First-principles data

Formula  Symmetry  System  Method  Remark  Result
amorphous indium-gallium oxide (1:1 In:Ga)  -  O atom (bonded to 2 In and 1 Ga; 2.83 Å from the defect) at an O vacancy holding one H (charge -1; as H on metal; the missing O was bonded to 3 In; nearest metals In at 1.7 Å, In at 1.9 Å, In at 2.4 Å, Ga at 3.4 Å and In at 3.4 Å)  HSE06 on r²SCAN geometries  such values missed their lab check; a learned potential made the glass; metals trap two of the electrons, and in HSE06 such forms are almost never as stable as charge +1  quadrupole coupling C_Q of ¹⁷O 4.95 MHz
intermediate of the gas-phase ligand exchange Rh(CH2CHCHCH2)Cp + Al(CH3)3 → Rh(CH2CHCHCH2)(CH3) + Al(CH3)2Cp  -  singlet, with both the old and the new bonds  ωB97X-D3(BJ)  -  Rh-C distance (bond that the reaction breaks) 2.34 Å; Rh-C Mayer bond order (bond that the reaction breaks) 0.83; Al-C distance (bond that the reaction breaks) 2.21 Å; Al-C Mayer bond order (bond that the reaction breaks) 0.41; Rh-C distance (bond that the reaction forms) 2.15 Å; Rh-C Mayer bond order (bond that the reaction forms) 0.71
IrH(PF3)3* on Si-terminated IrSi(011) (setting with b < a < c)  -  -  optB88-vdW//rev-vdW-DF2  the same calculation in rev-vdW-DF2 missed its lab check  formation energy (against Ir(s), HF(g), PH3(g) and H2(g)) -8.14 eV
bare Mo(110)  -  Mo(CO)6 adsorbed on a full inhibitor layer of pyridine (bound by pyridine → C5H4N* + ½ H2; 4.6 per nm²), 1.54 nm² cell  transition-state theory on r²SCAN+rVV10  not checked against measurements; with estimated vibrations  log10 of the rate constant of molecular desorption in s⁻¹ (150 °C) 12.5
surface-hydroxylated m-HfO2(-111) (2.3 OH_t and 2.3 OH_br per nm²)  -  surface Hf atom (bonded to 6 O, and to O of the adsorbate; 1.8 Å below the adsorbate-free surface's top heavy atom; one of 2 alike) beside reacted MeSO3H (split into CH3O3S (on Hf) and H (on O)), coverage 0.76 per nm²  r²SCAN on r²SCAN+rVV10 geometries  other products may be lower  Bader charge of Hf (ground state) 2.68 e; Bader charge of Hf (with the core hole, counting its charge) 2.83 e
Si substituting for Co at the asymmetric 61.9° grain boundary (1 -5 5)/(-7 -1 1) (Σ17) in fluorite CoSi2  -  lowest arrangement found, 7.93 antisite atoms per nm²  r²SCAN + Landauer transport  this method missed its lab check on pure metals' clean boundaries; includes any change in the boundary's own structure; a lower structure may exist; may depend on the cell's size; may not be converged  specific resistance added to the clean boundary's -0.11 fΩ m²
RhSi  Pnma  O migration by the interstitial mechanism, in the slowest direction, along [100]  PBEsol + harmonic transition-state theory on rescaled r²SCAN geometries and vibrations  not checked against measurements; rough, as the barrier is comparable to kT  log10 of the diffusivity in m²/s (100 °C) -25.3; log10 of the diffusivity in m²/s (400 °C) -16.7; log10 of the diffusivity in m²/s (800 °C) -12.7; activation energy of diffusion (Arrhenius slope at 400 °C) 1.43 eV; log10 of the diffusion prefactor D0 in m²/s (400 °C) -6.0
gas-phase reaction PbBr2 → PbBr + Br  -  -  a collision-limit estimate on PBE0-D3(BJ)  not checked against measurements; spin-orbit coupling is treated only roughly  log10 of an upper bound on the high-pressure rate constant in s⁻¹ (200 °C) -15.1; log10 of an upper bound on the high-pressure rate constant in s⁻¹ (300 °C) -9.7; log10 of an upper bound on the high-pressure rate constant in s⁻¹ (400 °C) -6.0
the aqueous reaction HF + Y(OH)2(OSi(OH)3)(H2O) → Si(OH)4 + YF(OH)2(H2O)  -  undissociated molecules at 1 mol/L in pure water, no explicit solvent  r²SCAN-D4/SMD//B3LYP-D4  checked against only a few measurements; the continuum hydrates HF too weakly  Gibbs energy of reaction at 25 °C -46.4 kJ/mol
bond scission of adsorbed PFO that gives PO* and F* on iridium (111)  -  -  optB88-vdW//rev-vdW-DF2  not checked against measurements  reaction energy (each species adsorbed separately) 0.59 eV
C2H5* dissociation into CH3* and CH2* on W(110)  -  -  optB88-vdW//rev-vdW-DF2  the same calculation in rev-vdW-DF2 missed its lab check  activation barrier from the adsorbed reactant 1.13 eV
the gas-phase reaction Y(EtCp)3 + HF → Y(EtCp)2F + EtCpH  -  -  r²SCAN-D4//PBE0-D3(BJ)  not checked against measurements  reaction enthalpy at 298 K -59.3 kJ/mol
bare w-ZnO(10-10)  -  N atom (in C3H8N; bonded to 2 C, and to 2 Zn of the surface) of the adsorbed product of the step Hf(NEtMe)4 → Hf(NEtMe)3* + NEtMe*, coverage 0.75 per nm²  HSE06 ΔSCF on r²SCAN+rVV10 geometries  not checked against measurements; the product may have lower forms  core-level N 1s binding-energy shift (relative to N bonded to 2 C and Hf in gaseous Hf(NEtMe)4) 0.03 eV
HfO2 in the tetragonal P42/nmc phase with 25% tin substitution on the cation sublattice  -  stress-free, one quasi-random Hf24Sn8O64 cell  r²SCAN+rVV10  this method missed its lab check; the tetragonal cell is distorted, and is tetragonal only on average  energy relative to the polar Pca21 phase 40.1 meV per formula unit
gaseous GeCl2(PMe3)⁻  -  doublet, anion of: dichloro(trimethylphosphine)germanium  ωB97X-D3(BJ)  -  Hirshfeld charge on the Ge atom -0.10 e; least positive Hirshfeld charge on one Cl atom -0.53 e; most positive Hirshfeld charge on one Cl atom -0.45 e; Hirshfeld charge on the trimethylphosphine ligand 0.08 e; Hirshfeld spin population on the Ge atom 0.76; lowest Hirshfeld spin population on one Cl atom 0.03
Σ25 (430)[001] symmetric tilt grain boundary in CsCl-type IrAl  -  -  GGA-PBEsol  not checked against measurements; a lower structure may exist; may depend on the cell's size  grain boundary energy 1.354 J/m²
commensurately strained In0.5Ga0.5P on (001) GaAs  -  mean line of the regular P atoms inside the In0.5Ga0.5P in a stack  HSE06 ΔSCF  one small model of the interface; the alloy is an ordered stand-in  core-level P 2p3/2 binding energy (from the valence band maximum of GaAs, calibrated to one measured line) 128.15 eV
amorphous Si3N4 with 4.3 NH2 and 4.3 NH per 100 Å² of surface  -  reaction N-H* + Ru(dmpd)2 → N-Ru(dmpd)* + Hdmpd (Ru(dmpd)2 = bis(2,4-dimethylpentadienyl)ruthenium) at a full inhibitor layer of acetic acid (bound by AcOH + NH2* → C2H3O2* + NH3; 4.3 per nm²), 1.16 nm² cell  optB88-vdW//r²SCAN+rVV10  not checked against measurements; its edge-sharing tetrahedra may be unusually reactive; one patch of a glass that a learned potential made; the slab has a lower form  reaction energy (from the separated reactants to the separated products) 1.39 eV
H interstitial near the Al2O3/GaN(0001) interface  -  2.5 Å into the GaN from interface 1, the Ga face, (0001), of GaN against Al2O3, bonded to 1 N at charge +1, bonded to 2 Ga at charge -1  HSE  one site in one model; its depth differs with its charge; this method missed its lab check  effective correlation energy U (charge 0) -2.58 eV
diamond-cubic Ge  Fd-3m  interstitial Zn, net spin 0 μB at charge +2 and 1 μB at charge +1  DD-r²SCAN  such values missed their lab check  emission width at 0 K (electron capture at charge +2) 0.04 eV
diamond cubic Si  Fd-3m  interstitial Si, charge -1, spin 1/2, about C2v symmetry, nucleus: Si with 4 Si at 2.34 to 2.35 Å, 3.98 Å from the atom with the most spin, mean of 4 alike  PBEsol on HSE06 geometries  probably depends on the cell's size; sensitive to the k-mesh; the isotropic part lacks core polarization  isotropic ²⁹Si hyperfine coupling a -37.8 MHz; axial ²⁹Si hyperfine coupling b (A∥ = a + 2b) -0.38 MHz
hydroxylated monoclinic ZrO2(-111), with 4.5 bridging OH per nm²  -  reaction O-H* + Zr(NMe2)4 → O-Zr(NMe2)3* + HNMe2 (Zr(NMe2)4 = tetrakis(dimethylamido)zirconium), 1.33 nm² cell  ωB97M-V//r²SCAN+rVV10  r2SCAN+rVV10 missed its lab check on barriers; a lower path may exist  transition-state energy (relative to the separated reactants) -2.71 eV
non-crystalline In–Ga–Zn oxide with [In]:[Ga]:[Zn] = 2:1:1  -  Zn atom (bonded to 4 O at 1.91 to 2.14 Å), defect-free, quenched sample 4  HSE06 on r²SCAN geometries  such values missed their lab check; a learned potential made the glass  quadrupole coupling C_Q of ⁶⁷Zn -25.2 MHz
the gas-phase dissociative ionization e⁻ + TaCl4(NH2) → TaCl4⁺ + NH2 + 2 e⁻  -  -  r²SCAN-D4//ωB97X-D3(BJ)  not checked against measurements  thermochemical threshold energy at 0 K 10.63 eV
LiAl (lithium aluminide)  #227  antisite aluminum on the lithium sublattice  LAK + defect scattering theory  not checked against measurements  residual resistivity in the dilute limit 26.0 μΩ cm per at.%
amorphous SiO2 surface bearing 4.1 OH groups per nm²  -  reaction O-H* + Ru(chd)(CO)3 → O-Ru(CO)3(chd·H)* (Ru(chd)(CO)3 = tricarbonyl(1,3-cyclohexadiene)ruthenium) at a full inhibitor layer of butylphosphonic acid (bound by BuPO3H2 + OH* → PC4H10O3* + H2O; 3.4 per nm²), less one molecule per cell,, 1.45 nm² cell  r²SCAN+rVV10  one patch of a glass that a learned potential made; the slab has a lower form  Bader charge of the reacting O atom at the transition state -1.50 e; Bader charge of the reacting H atom at the transition state 0.33 e; Bader charge of the reacting Ru atom at the transition state 0.97 e; Bader charge of the reacting C atom at the transition state -0.23 e
gas-phase dissociative ionization e⁻ + Mo(tBu)Cl5 → MoCl5⁺ + tBu + 2 e⁻  -  -  PBE0-D3(BJ)//ωB97X-D3(BJ)  not checked against measurements; the neutral has a lower form  thermochemical threshold energy at 0 K 9.25 eV
aqueous cleavage of the Si-Ge bond of Si(OSiH3)3-GeH3 (a cluster model of SiGe under its native oxide) by water  -  3 further explicit waters, in pure water, an alternative to the lowest path found, direct path with no adduct  ωB97M-V/C-PCM//B3LYP-D4  this method missed its lab check; ωB97M-V's barriers for Ge and SiGe are far above those from measured etch rates  Gibbs energy barrier at 25 °C (largest rise from the reactants or any minimum reached first) 102.3 kJ/mol
oxygen vacancy near the a-HfO2/a-Al2O3 interface  -  3.0 Å into the amorphous HfO2 from interface 2, at a site bonded to 2 Hf, Fermi level at the VBM of amorphous HfO2, against O2 molecules  r²SCAN  one site in one model; not checked against measurements  formation energy (charge +1) 3.48 eV; formation energy (charge 0) 6.96 eV
fluorinated α-Al2O3(0001), with 10.2 F per nm²  -  reaction Al(NMe2)2* + F* + Ga(NMe2)3(g) → Al(NMe2)3* + GaF(NMe2)2(g) at a top Al atom (originally bonded to 3 F and 3 O), in a rebuilt form of the surface, 1.37 nm² cell  RPBE//r²SCAN+rVV10  not checked against measurements; a state may be metastable; the starting site has a lower form; the surface has many rebuilt forms, and lower ones may exist  reaction energy of the ligand's uptake 1.12 eV
MgPd5P  #123  -  RPBE + Boltzmann transport  the same calculation in r2SCAN missed its lab check  phonon-limited resistivity at 295 K (along a) 14.0 μΩ cm; phonon-limited resistivity at 295 K (along c) 9.85 μΩ cm; phonon-limited resistivity at 295 K (averaged over directions) 12.3 μΩ cm
bare TiN(100) surface  -  reaction [C4H12NSi]* + Mo(NMe2)4 → NMe2* + [C4H12NSi]Mo(NMe2)3* (Mo(NMe2)4 = tetrakis(dimethylamido)molybdenum) at a full inhibitor layer of bis(dimethylamino)dimethylsilane (bound by SiMe2(NMe2)2 → SiC4H12N* + C2H6N*; 1.1 per nm²), less one molecule per cell,, 1.78 nm² cell, gas at 10 Pa  transition-state theory on optB88-vdW//r²SCAN+rVV10  not checked against measurements; from a constrained structure, not a true saddle; with estimated vibrations  log10 of the rate constant of the reaction from the adsorbed state in s⁻¹ (250 °C) -44.3